Simulation summary

r2SCAN gives MnCu4Au in Cmmm, orthorhombic a DOS at the Fermi level (SOC included) of 0.34 per eV per atom.

r2SCAN gives Ca3Au4In2Ga2 in P-3m1, trigonal a DOS at the Fermi level (SOC included) of 0.47 per eV per atom.

r2SCAN+rVV10 predicts that LaInBi2 in P4/mmm, tetragonal has a DOS at the Fermi level (SOC included) of 0.49 per eV per atom.

r2SCAN gives Y3Fe2Sn4 in P-1 a DOS at the Fermi level (SOC included) of 0.38 per eV per atom.